DFT results

| Compound | Symmetry | System | Method | Result |
|---|---|---|---|---|
| BeAlBO4 | Pnma | - | DFT-r2SCAN | modulus of rigidity (G) 181 GPa; E-modulus 435 GPa |
| BeGeSb$_{2}$ | I$\bar{4}$2d, tetragonal | - | r²SCAN+rVV10 | net magnetization 0.0 μB per atom |
| Rb$_{2}$NH$_{2}$Cl | P2$_{1}$/m, monoclinic | - | r²SCAN+rVV10 | volume per atom 20 A^3/atom |
| V$_{8}$DyO$_{12}$ | I4$_{1}$/amd, tetragonal | - | r²SCAN+U | volume per atom 11 A^3/atom |
| PdRh$_{2}$Si$_{3}$ | Pnma, orthorhombic | - | DFT-r2SCAN | mass density 7.78 g/cm3; E$_{compound}$ − E$_{competing}$ phases -11 meV per atom; energy of cohesion 5.60 eV/atom; density of states at the Fermi energy 0.18 per eV per atom |
| Cs4Cu4MgCoAlF24 | P2/m | - | r²SCAN+U | mass density 4.23 g/cm3 |
| BaCoZnAs2 | I-4m2 | double counting: fixed, bands: r2scan, kelvin: 600 | r²SCAN+DMFT at 600 K with a fixed double counting, paramagnetic | paramagnetic DMFT band gap 0.0 eV; largest long-time local moment (z component, paramagnetic DMFT) 0.53 Bohr magnetons; largest unscreened (instantaneous) local moment along one axis within DMFT 1.51 Bohr magnetons |
| Heusler SnTiCo$_{2}$(110) surface | Fm$\bar{3}$m, cubic | - | DFT-PBEsol | vacuum work function 4.3 eV |